r²SCAN run on MgZnO₂(Pmc21):Nb_Mg 6.25%, 1.3×10²¹ cm⁻³, ordered alloy, periodic array of neutral dopants, at the undoped r2SCAN lattice, no spin-orbit coupling (remark: not checked against measurements) finished: E_F − E_C (rigid-band approximation, undoped host at the same electron concentration) = 1.096 eV, rigid-band density of states at the Fermi level of the undoped host at the same electron concentration = 2.3e+21 per eV per cm³
r²SCAN run on F_O-substituted α-Ga₂O₃ (R-3c) at an F fraction of 1.04% on the O site, 6.5×10²⁰ cm⁻³, periodic array of neutral dopants, at the undoped r2SCAN lattice, no spin-orbit coupling (remark: not checked against measurements) finished: E_F − E_C (undoped host with the same number of electrons in jellium) = 0.885 eV
LAK on r²SCAN geometries run on Al-doped ZnTe (F-43m, 2.8×10²⁰ cm⁻³, 1.56% of Zn sites substituted), periodic array of neutral dopants, at the undoped r2SCAN+rVV10 lattice, no spin-orbit coupling (remark: not checked against measurements; the sampled k-points may miss some valleys) finished: penetration of the Fermi level into the conduction band = 0.404 eV
HSE06 on r²SCAN geometries run on I-doped CdTe (F-43m, 4.5×10²⁰ cm⁻³, 3.12% of Te sites substituted), periodic array of neutral dopants, at the undoped r2SCAN+rVV10 lattice, no spin-orbit coupling (remark: not checked against measurements; the sampled k-points may miss some valleys) finished: penetration of the Fermi level into the conduction band = 1.035 eV
r²SCAN run on rutile GeO₂ (P42/mnm) doped with Ta on 4.17% of the Ge sites (1.5×10²¹ cm⁻³), periodic array of neutral dopants, at the undoped r2SCAN lattice, no spin-orbit coupling (remark: not checked against measurements; dopant states pin the Fermi level, so the carrier count is an estimate) finished: penetration of the Fermi level into the conduction band = 0.355 eV
HSE06 on r²SCAN geometries run on Al_Cd-doped wurtzite CdS (P63mc, 2.78% of Cd sites, 5.5×10²⁰ cm⁻³), periodic array of neutral dopants, at the undoped r2SCAN+rVV10 lattice, no spin-orbit coupling (remark: not checked against measurements) finished: E_F − E_C (undoped host with the same number of electrons in jellium) = 0.972 eV
TASK on r²SCAN geometries run on InN (P63mc) with S on 6.25% of the N sites (2.0×10²¹ cm⁻³), periodic array of neutral dopants, at the undoped r2SCAN lattice, no spin-orbit coupling (remark: not checked against measurements) finished: E_F − E_C (rigid-band approximation, undoped host at the same electron concentration) = 2.061 eV, rigid-band density of states at the Fermi level of the undoped host at the same electron concentration = 2.7e+21 per eV per cm³
r²SCAN run on In2O3 (Ia-3) with Te on 3.12% of the In sites (9.5×10²⁰ cm⁻³), periodic array of neutral dopants, site beside 6 O, at the undoped r2SCAN lattice, site symmetry 3, no spin-orbit coupling (remark: not checked against measurements; another form is close in energy, and other methods may prefer it) finished: E_F − E_C (undoped host with the same number of electrons in jellium) = 1.212 eV
HSE06 on r²SCAN geometries run on bulk ZnO (P63mc) in which hafnium occupies 6.25% of the zinc positions (impurity density 2.6×10²¹ cm⁻³), periodic array of neutral dopants, at the undoped r2SCAN lattice, site symmetry 3m, no spin-orbit coupling (remark: not checked against measurements; another form is close in energy, and other methods may prefer it; the Fermi level is uncertain) finished: penetration of the Fermi level into the conduction band = 2.415 eV
r²SCAN run on silicon-doped GaAlAs₂ (P-4m2) containing 6.8×10²⁰ cm⁻³ of substitutional Si_Ga (6.25% of that sublattice), ordered alloy, periodic array of neutral dopants, at the undoped r2SCAN lattice, no spin-orbit coupling (remark: not checked against measurements; the sampled k-points may miss some valleys) finished: E_F − E_C (undoped host with the same number of electrons in jellium) = 0.434 eV
TASK on r²SCAN geometries run on InN (P63mc) with Se on 6.25% of the N sites (2.0×10²¹ cm⁻³), periodic array of neutral dopants, at the undoped r2SCAN lattice, no spin-orbit coupling (remark: not checked against measurements) finished: penetration of the Fermi level into the conduction band = 2.013 eV
LAK on r²SCAN geometries run on S-doped GaAlAs₂ (P-4m2, 1.4×10²¹ cm⁻³, 6.25% of As sites substituted), ordered alloy, periodic array of neutral dopants, at the undoped r2SCAN lattice, no spin-orbit coupling (remark: not checked against measurements) finished: E_F − E_C (rigid-band approximation, undoped host at the same electron concentration) = 0.498 eV, rigid-band density of states at the Fermi level of the undoped host at the same electron concentration = 7.5e+21 per eV per cm³